First-principles data

lithium metaborate (LiBO2) (space group #122), (110)-oriented surface | r2SCAN meta-GGA | surface energy γ 0.89 J/m2
EuO4Y2 (space group #227), (111)-oriented surface | r2SCAN meta-GGA (remark: may be polar) | surface energy γ 1.37 J/m2
GeTa2 (space group #140), (112)-oriented surface | r2SCAN meta-GGA | surface energy γ 1.99 J/m2
Ga2OY4 (space group #11), (10-1)-oriented surface | r2SCAN meta-GGA | surface energy γ 0.98 J/m2